{"formula": "Fr2NbBr5Cl", "sg": "I4mm", "xc": "r2SCAN+rVV10", "Neel temperature [K]": 5.8, "mean field temperature [K]": 14, "Curie Weiss temperature [K]": -13, "magnon bandwidth [meV]": 7.5, "fastest magnon speed [km/s]": 6.0}
{"formula": "SeF", "sg": "No. 1", "xc": "r2SCAN+rVV10", "electron mass (at 3° from [110]) [m_e]": 0.18, "electron mass (at 11° from [1−10]) [m_e]": 1.1, "electron mass (at 11° from the normal to the ab plane) [m_e]": 11}